Task: estimate the HSE06 result for a substitutional osmium impurity at the zirconium site in monoclinic zirconium oxide (P21/c, monoclinic) (charge +1, spin 3/2, about C1 symmetry, nucleus: Os with 6 O at 1.90 to 2.04 Å, part of the defect and with the most spin).
Answer: ∫(ρ↑ − ρ↓) dV over the atom's Voronoi cell 2.122 electrons, s-orbital spin population in the atom's PAW sphere 0.116 electrons, PAW-sphere p spin population of the atom 0.018 electrons, d-orbital spin population in the atom's PAW sphere 2.119 electrons and Nf↑ − Nf↓ in the atom's PAW sphere -0.016 electrons

Task: estimate the B3LYP-D4/C-PCM with no outer waters result for [Fe(C8H4O4)(H2O)4]+ in water (octahedral, sextet, ligand bound by 2 carboxyl O; ligand, in any protonation state: phthalate).
Answer: shortest Fe–O bond distance to the ligand's carboxyl O 1.904 Å, length of the longest iron–carboxyl oxygen bond 1.912 Å, shortest Fe–Ow bond distance 2.090 Å and d_max(Fe–OH2) 2.118 Å

Task: estimate the r²SCAN result for a defect pair of the beryllium interstitial and a substitutional beryllium impurity at the gallium site in wurtzite gallium(III) nitride (P63mc, hexagonal) (charge +1, Cs symmetry, local vibrational mode: the 3rd highest of 10) (remark: may lie within the host's longitudinal optical band).
Answer: harmonic wavenumber shift Δν for ¹⁵N-for-¹⁴N substitution at one nitrogen atom 1.59 Å from the defect's beryllium -5.5 1/cm

Task: estimate the HSE06 result for an H-decorated N dangling bond with two Si neighbours near the interface of Si3N4 on the polar surfaces of GaN (N-face (000-1) GaN/a-Si3N4 interface 2, 1.8 Å into the Si3N4) (remark: one site in one model; a lower structure may be missing; a form with H as a separate proton is probably lower; not checked against measurements).
Answer: H binding energy at fixed charge state q = 0 (free-atom reference, positive = bound) 4.75 eV and energy released on binding a free H atom when EF lies at the top of the GaN valence band 4.75 eV

Task: estimate the HSE06 on r²SCAN geometries result for an O atom (bonded to 4 Zn; 3.84 Å from the defect) at an O vacancy holding one H (charge +1; as H on metal; the missing O was bonded to 2 In and 2 Zn; nearest metals Zn at 2.0 Å, In at 2.2 Å, Zn at 2.3 Å, In at 2.4 Å and In at 2.8 Å) in amorphous indium zinc oxide with an atomic In:Zn ratio of 1:5 (remark: such values missed their lab check; a learned potential made the glass).
Answer: ¹⁷O NMR quadrupolar coupling parameter C_Q 2.23 MHz

Task: estimate the PBEsol result for the band of the Si-O stretch of O bonded to Mg and Si (one mode per cell) at the reacting site after the step Mg-O-H* + Hf(NMe2)4 → Mg-O-Hf(NMe2)3* + HNMe2 (earlier: MgCp2 binds at O-H and loses Cp as CpH, then H2O replaces the grafted group's Cp with OH, releasing CpH) on α-cristobalite SiO2(101) with 4.9 single silanols per nm² (1.6 nm² cell) (remark: the product may have lower forms).
Answer: average interatomic distance in the bonds that stretch 1.579 Å

Task: estimate the r²SCAN result for the hydrogen interstitial (H_i) in the vicinity of the SiO2–4H-SiC(11-20) interface (4.3 Å into the amorphous SiO2 from interface 1, bonded to 1 O at charge +1, bonded to 1 Si at charge -1, Fermi level at the VBM of 4H-SiC, against H2 molecules) (remark: one site in one model; not converged with the cell's size; not checked against measurements).
Answer: E^f (q = +1) -0.32 eV

Task: estimate the PBEsol + Landauer transport result for B at a (20-21)[1-210] STGB in hcp Ru (interstitial solute, N/A = 1.39 nm⁻²) (remark: the same calculation in r2SCAN missed its lab check on pure metals' clean boundaries; may not be converged).
Answer: change in specific resistance relative to the clean grain boundary -0.020 fΩ m², specific resistance (resistance × area) 0.452 fΩ m², mean electron reflectance 40.3 % and Landauer conductance per unit area 0.8915 ×10¹⁵ S/m²

Q: What does DD-PBE0 on r²SCAN geometries give for an interstitial Ti impurity in hydrogenated silicon carbonitride dielectric (amorphous SiCN:H, [H] = 39 at.%) (ground-state site in each structural model, averaged over models) (remark: not checked against measurements; the glass is a bond-switching model; this method may prefer other sites)?
A: The (3+/2+) triple donor level above the valence band is 0.77 eV and the (2+/1+) double donor level above the valence band is 1.64 eV.

Q: What does HSE06 give for a defect pair of an oxygen monovacancy and a substitutional magnesium impurity at the hafnium site in polar orthorhombic hafnium dioxide (Pca21, orthorhombic) (charge +1, spin 1/2, on the O site with 3 Hf at a mean 2.10 Å, about C1 symmetry, nucleus: O with 1 Mg at 2.06 Å and 3 Hf at 2.10 to 2.21 Å, 2.86 Å from the atom with the most spin) (remark: this charge is never the stable one; the electron may be partly the host's own)?
A: The ¹⁷O A_iso is -3.56 MHz, the ¹⁷O anisotropic hfi parameter (A∥ − a)/2 is -3.56 MHz, the ∫(ρ↑ − ρ↓) dV over the atom's Voronoi cell is 0.018 electrons, the s-orbital spin population in the atom's PAW sphere is 0.001 electrons and the PAW-sphere p spin population of the atom is 0.017 electrons.

Task: estimate the r²SCAN result for Zn2SnO4 (P4122) with Ti on 3.12% of the Zn sites (7.7×10²⁰ cm⁻³) (periodic array of neutral dopants, site beside 6 O, at the undoped r2SCAN lattice, no spin-orbit coupling) (remark: not checked against measurements).
Answer: cell volume times rms matrix element of the dopant potential between conduction states separated by 0.63 Å⁻¹ and lying 1.11 eV from the band edge 13 eV Å³

Q: What does HSE06 give for F on O's site next to La on Zr's site in ZrSiO4 (I41/amd) (in its lowest form at each charge) (remark: the supercell may bias an open shell's anisotropy; not checked against measurements)?
A: The P_min (q = +1, EF at VBM), lowest principal value of the elastic dipole tensor Pij (P > 0 for expansion) is 20.5 eV, the median eigenvalue of Pij for q = +1 and EF = Ev (positive = lattice expansion) is 26.1 eV and the largest principal value of the elastic dipole tensor in charge state +1 with the Fermi level at the VBM (positive for lattice expansion) is 32.8 eV.

Task: estimate the RPBE//rev-vdW-DF2 result for the reaction Ir(C2H4)2(acac)* → Ir(C2H4)(acac)* + C2H4* on Ir(211) precovered with 7.7 NH per nm² (1.82 nm² cell, acac: acetylacetonate) (remark: the barrier may be far too high, as the path may not begin at the reactant's lowest pose; it binds differently on the clean surface; the clean surface's value is doubtful).
Answer: TS energy shift, covered minus clean surface, gas-referenced 1.66 eV

Q: What does PBEsol ΔSCF on r²SCAN+rVV10 geometries give for a C atom (bonded to N and 3 C) of intact adsorbed Ta(NtBu)(NMe2)3 on hydroxylated α-Al2O3(0001), with 15.3 bridging OH per nm² (coverage 0.73 per nm²) (remark: not checked against measurements)?
A: The core-level C 1s binding-energy shift (relative to C bonded to N and 3 C in gaseous Ta(NtBu)(NMe2)3) is -0.98 eV.

Q: What does DD-PBE0 on HSE06 geometries give for a defect pair of a substitutional hafnium impurity at the aluminum site and a substitutional boron impurity at the aluminum site in wurtzite aluminum nitride (P63mc, hexagonal) (charge 0, spin 1/2, about C1 symmetry, nucleus: N with 4 Al at 1.89 to 1.92 Å, 3.54 Å from the atom with the most spin)?
A: The isotropic hyperfine parameter A_iso of ¹⁴N is 22.3 MHz, the ¹⁴N dipolar HFCC A_dip (A∥ = A_iso + 2A_dip) is 1.24 MHz, the CQ(¹⁴N) is 0.33 MHz and the ∫(ρ↑ − ρ↓) dV over the atom's Voronoi cell is 0.050 electrons.

Q: What does HSE06 on r²SCAN+rVV10 geometries give for Pca2_1 ZrO2 with 12.5 cat.% Al filling consecutive cation layers one by one along the a axis and compensating V_O on 3.12% of O sites (homogeneous switching, Pca2_1 → Pbcm → Pca2_1 with O crossing the cation planes, stress-free Zr28Al4O62 cell) (remark: not checked against measurements; the polar phase is strongly distorted)?
A: The energy barrier for polarization reversal is 221.5 meV per formula unit.

Task: estimate the r²SCAN+rVV10 result for a free-standing (0001) film of hexagonal La2O3, space group P-3m1, 4 cation layers thick (indexed on a 3.9 × 3.9 × 6.1 Å cell, 2×2 supercell, 3 O per face replaced by NH, per 53 Å² cell) (remark: not checked against measurements).
Answer: longitudinal surface stress along the 7.86 Å edge of the surface cell (negative if compressive) 1.39 N/m, in-plane surface stress normal to the 7.86 Å lattice vector (positive = tensile) 1.42 N/m and magnitude of the surface stress fxy (x along the 7.86 Å cell edge) 0.00 N/m

Task: estimate the r²SCAN+rVV10 result for a shorted metal-ferroelectric-metal structure of Pca2_1 Hf0.5Zr0.5O2(001) with Mo(110) as top and bottom electrodes (8 cation planes thick, ordered alloy, bcc Mo strained to fit the film, abrupt single-domain model, polarization counted from cubic fluorite, with W in place of all the outermost cations and 1 O added for each outermost cation at its top interface, polarized toward the top interface) (remark: not checked against measurements).
Answer: Φn(top interface) − Φn(stoichiometric top interface) 0.08 eV

Q: What does RPBE ΔSCF on r²SCAN+rVV10 geometries give for a surface Si atom (bonded to 4 Ni and Si, and to N of the adsorbate; 0.1 Å above the adsorbate-free surface's top heavy atom; one of 2 alike) beside intact adsorbed Hf(NEtMe)4 on bare Pnma-NiSi(010) (shortest cell edge along b) (areal coverage of 0.44 per square nanometer) (remark: its lab check passed, but had no case like this; the thin slab distorts; the surface is metastable, as it has a lower form)?
A: The EB(Si 2p3/2) (EF = 0, calibrated to one experimental line) is 99.82 eV and the Si 2p3/2 CLS relative to the substrate component is 0.15 eV.

Task: estimate the r²SCAN result for a Ga atom (bonded to 4 O; 2.94 Å from the defect) at an O vacancy with one H 2.4 Å away (charge -1; as H on metal; the missing O was bonded to 2 Ga and 1 Zn; the metals nearest to the vacant site are Ga at 1.5 Å, Zn at 1.7 Å, Ga at 2.1 Å, Ga at 2.6 Å and Ga at 2.9 Å) in amorphous gallium zinc oxide with an atomic Ga:Zn ratio of 5:1 (remark: such values missed their lab check; a learned potential made the glass; metals trap two of the electrons).
Answer: ⁷¹Ga quadrupolar coupling constant C_Q -20.7 MHz and EFG asymmetry parameter η 0.58

Task: estimate the RPBE on r²SCAN geometries result for the recoil ejection of N from the surface of initially clean Cu(110) surface with N at a coverage of 16.7 × 10¹⁴ cm⁻² (outward normal impulse on the nitrogen atom, bound to the surface via 4 copper neighbors and recessed 0.05 Å from the highest atom, 0.72 nm² simulation cell at 0 K) (remark: the same calculation in r2SCAN missed its lab check on differences between elements' cohesive energies).
Answer: energy to remove a neutral N atom to infinity without relaxation 5.09 eV

Q: What does transition-state theory on r²SCAN+rVV10 with rev-vdW-DF2's prefactor give for a single copper atom on the clean, distorted (100) face of cubic TaN (remark: this method missed its lab check on barriers; the slab's magnetism may be an artefact; a soft, vacancy-free slab, unlike the real crystal)?
A: The per-path rate constant for hopping in the direction with the second-lowest barrier at 25 °C is 2.5e+07 s⁻¹, the per-path rate constant for hopping in the direction with the second-lowest barrier at 100 °C is 2.4e+08 s⁻¹ and the per-path rate constant for hopping in the direction with the second-lowest barrier at 250 °C is 3.2e+09 s⁻¹.

Q: What does rev-vdW-DF2 give for a layer of atomic F on the Si-terminated TaSi2(10-12) surface (4.9 F atoms/nm²) (remark: this method missed its lab check on pure metals)?
A: The E_ads per F atom vs. gas-phase HF − ½ H2, negative when exothermic is -1.25 eV.

Task: estimate the PBEsol on rescaled r²SCAN geometries result for the boron interstitial in pentatitanium trisilicide (P63/mcm, hexagonal) (B2H6 and H2 partial pressures of 1 bar each, compound formation neglected) (remark: not checked against measurements; beyond the dilute limit, so only a formal value).
Answer: base-10 logarithm of the solid solubility of boron at 100 °C in atoms per matrix atom 21.3, base-10 logarithm of the solid solubility of boron at 400 °C in atoms per matrix atom 13.7 and base-10 logarithm of the solid solubility of boron at 800 °C in atoms per matrix atom 10.3

Q: What does ωB97M-V/SMD//B3LYP-D4 give for the aqueous cleavage of the Si-O bond of Si(OH)-O at a bridgehead of the cage Si(OSiH2O)3SiH (a cluster model of SiO2) by water (helped by H3PO4) (3 extra explicit H2O, [etchant] = 1 M, associative pathway) (remark: this method missed its lab check)?
A: The free energy of the pre-reaction complex with respect to the isolated reactants at 25 °C is 24.6 kJ mol⁻¹, the activation free energy ΔG‡ from the isolated reactants to TS1 at 25 °C (H transfer with formation of the Si-O bond) is 87.6 kJ mol⁻¹, the ΔG of the adduct intermediate with respect to the separate reactants at 25 °C is 87.3 kJ mol⁻¹, the G_rel of transition state 2 (H transfer and Si–O bond rupture, 25 °C, zero at the isolated reactants) is 88.2 kJ mol⁻¹ and the G(product complex) − G(separated reactants) at 25 °C is 27.0 kJ mol⁻¹.

Task: estimate the LC-ωPBE-D3(BJ)/SMD//B3LYP-D4 result for the aqueous oxidation of the SiF2-Si back bond at an edge site of an H-capped Si10 cluster modelling silicon (100), by H2O2 with HCl (stepwise oxidation by 1 molar preassociated etchant with 3 added explicit waters) (remark: this method missed its lab check).
Answer: free energy of the pre-reaction complex with respect to the isolated reactants at 25 °C 30.2 kJ mol⁻¹, ΔG of the adduct intermediate with respect to the separate reactants at 25 °C 65.6 kJ mol⁻¹, Gibbs energy of the second transition state relative to the separated reactants (2 Si-O bonds form, Si-Si breaks, O-O breaks and H transfer, 25 °C) 85.9 kJ/mol and G(product complex) − G(separated reactants) at 25 °C -493.3 kJ mol⁻¹

Task: estimate the optB88-vdW//rev-vdW-DF2 result for the reaction HfCpN* + H* → HfN* + CpH* on Hf/N-terminated HfN(100) (remark: this method puts whole depositions too far uphill).
Answer: ΔEr (each adsorbed species calculated separately) 1.09 eV

Task: estimate the B2GP-PLYP-D3(BJ)//ωB97X-D3(BJ) result for the gas-phase ion-pair formation e⁻ + TaCl4(Me-amd) → TaCl4⁺ + Me-amd⁻ + e⁻ (Me-amd: N,N'-dimethylacetamidinato) (remark: not checked against measurements).
Answer: thermochemical threshold at 0 K 9.68 eV

Task: estimate the r²SCAN result for an O atom (bonded to 2 In and 2 Ga; 3.53 Å from the defect) at an O vacancy (charge 0; the missing O was bonded to 1 In and 3 Ga; nearest metals Ga at 1.4 Å, In at 2.0 Å, Ga at 2.3 Å, Ga at 2.6 Å and Ga at 3.5 Å) in a-InGaZnO (In:Ga:Zn = 1:2:1) (remark: not checked against measurements; a learned potential made the glass; with the core hole its sign may differ).
Answer: initial-state contribution to the O 1s binding energy shift from the average over O atoms in the defect-free film -0.41 eV and initial-state chemical shift of the O 1s XPS binding energy from the same atom's defect-free value 0.01 eV

Q: What does r²SCAN give for interstitial H near the interface of pseudomorphic Si on Si0.75Ge0.25(001) (4.1 Å into the Si0.75Ge0.25 from interface 1, bonded to 2 Si at charge +1, bonded to 1 Si at charge -1, Fermi level at the VBM of Si0.75Ge0.25, against H2 molecules) (remark: one site in one model; not checked against measurements)?
A: The E^f (q = +1) is 1.20 eV, the E^f (q = 0) is 1.62 eV and the E^f (q = -1) is 1.82 eV.

Q: What does DD-PBE0 on HSE06 geometries give for a defect pair of a substitutional yttrium impurity at the titanium site and a substitutional fluorine impurity at the oxygen site in anatase titania (charge +1, spin 1/2, about C2v symmetry, nucleus: O with 3 Ti at 1.92 to 1.99 Å, 2.69 Å from the atom with the most spin, mean of 4 alike) (remark: a lower, rearranged state exists)?
A: The ¹⁷O A_iso is -9.01 MHz, the ¹⁷O anisotropic hfi parameter (A∥ − a)/2 is -7.20 MHz and the ∫(ρ↑ − ρ↓) dV over the atom's Voronoi cell is 0.041 electrons.

Q: What does DD-r²SCAN give for a substitutional lanthanum impurity at the hafnium site in HZO (Pc, monoclinic) (total magnetic moment 3 μB for q = +2 and 2 μB for q = +1) (remark: the same atoms are lower as another defect; the spin is unsure)?
A: The generalised configuration coordinate offset ΔQ between the +2 and +1 charge states is 3.18 amu^½ Å and the largest atomic displacement between the +2 and +1 charge states is 0.16 Å.